Computed values

Task: estimate the HSE06 result for CoPt$_{3}$O$_{6}$ (No. 65).
Answer: enthalpy of formation -0.74 eV per atom

Task: estimate the PBE result for L10 MnAl.
Answer: largest atomic magnetic moment 2.33 μ_B, net magnetization 1.03 T, modulus of the electron spin polarization P(E$_{F}$) 36 % and FM stabilisation energy against the most favourable competing order 3 meV per magnetic atom
Experiment gives MnAl (L1_0, P4/mmm) a saturation magnetisation of 0.704 T (298 K). Experiment gives MnAl (τ, P4/mmm) an ordered moment of 1.94 μB (for Mn).

Task: estimate the r2SCAN0 result for MgSiF6 (R-3).
Answer: average volume per atom 11.1 Å³/atom

Q: What does PBEsol+DMFT at 600 K give for K3PdO3 (P-1) (double counting: following, kelvin: 600)?
A: The magnetic-ion share of the DOS at whichever edge of that gap has the smaller share is 0.0 %.

Q: What does HSE06 give for W$_{2}$MoTe$_{6}$ (No. 189)?
A: The calculated minimum direct band gap is 1.42 eV.

Task: estimate the r2SCAN+U result for Ca3UO6 (P21/c).
Answer: calculated bandgap energy 2.68 eV

Q: What does PBE give for Eu$_{2}$GaTaO$_{6}$ (No. 14)?
A: The enthalpy of formation is -2.71 eV per atom.

Q: What does r²SCAN give for Y2Pt2In (Cmmm) (no spin)?
A: The density ρ is 9.96 g/cm³, the cohesive energy (E$_{coh}$) is 5.55 eV per atom and the total DOS at the Fermi energy is 0.47 per eV per atom.